First-principles data

Fe5Pt (space group R-3m)
functional: MACE-MPA-0 (machine-learned potential)
remark: not the ground state; doubtful: it relaxed to a cell whose proportions differ from the given one's by over 8%
ΔEf: 0.52 eV per atom

Sc6Ru5Ge (space group Immm), V_Sc[0] center (next to 2 Ge, 6 Ru and 6 Sc), 24 atoms/cell
functional: r²SCAN
mean outward relaxation of the nearest neighbours around the defect: -0.252 Å
greatest distance moved by any host atom: 2.645 Å

NbS3-I (space group P-1), Mo_Nb center (site 1 of 2), site fraction 1/8
functional: vdW-DF-cx
theoretical gap between the highest occupied and lowest unoccupied levels: 0.000 eV

(100)-oriented LaAu2In2 surface (space group I4/mmm), 4.4-Å-thick slab
functional: vdW-DF2
electronic DOS in a window of about ±0.2 eV centered on the Fermi energy: 1.194 states/eV per atom

(11-20)-oriented Sr3Ni3Ga4 surface (space group R3m), 20.5-Å-thick slab
functional: r2SCAN+rVV10
vacuum work function: 3.02 eV

HfRh2Ag (space group P4/mmm), V_Ag[0] center, 32-atom cell, chemical potentials of the pure elements
functional: r²SCAN
E_form: 1.82 eV

ZrSiO4 (space group I41/amd), Se substituting for Si, 1 in 6
functional: r²SCAN
remark: doubtful
ΔE_sub: 8.68 eV

CsRbNb2N4 (space group F-43m)
functional: HSE
G_Hill: 32.35 GPa
VRH-averaged elastic modulus E: 88.18 GPa
elastic constant C11: 133.7 GPa
elastic constant C12: 93.74 GPa
elastic constant C44: 44.72 GPa
isotropic Poisson ratio (VRH): 0.363